{"formula": "MnIrBi3", "sg": "Cmmm", "xc": "TM", "near-Fermi-level density of states (DOS, window half-width ≈ 0.2 eV) [states/eV per atom]": 0.434, "spin polarisation in the vicinity of the Fermi level [%]": 17.27, "highest spin magnetic moment among all atomic sites [Bohr magnetons]": 3.999}
{"formula": "TiSn3S4Te4", "sg": "No. 5", "case": "-0.75% (100) biaxial strain", "xc": "PET-MAD-S 1.6 (machine-learned potential)", "ΔE vs. the undeformed cell [meV/atom]": 0.431, "average in-plane normal stress (+ tensile, − compressive) [GPa]": -0.327}
{"formula": "RbScGaF7", "sg": "Immm", "xc": "evGW0@r2SCAN", "threshold energy for strong absorption (10 per micrometer) [eV]": 10.99, "reflectance (589 nm) [%]": 3.054, "n(589 nm)": 1.423, "extinction coefficient k at 589 nm": 0.000, "n(193 nm)": 1.480, "extinction coefficient k at 193 nm": 0.000}
{"formula": "BiTiF6", "sg": "No. 148", "case": "uniaxially strained by +1.5% along [0001], zero transverse strain", "xc": "PBEsol+DMFT", "largest persistent d-electron local moment in the paramagnet [Bohr magnetons]": 0.976, "largest instantaneous d-electron local moment [Bohr magnetons]": 1.203}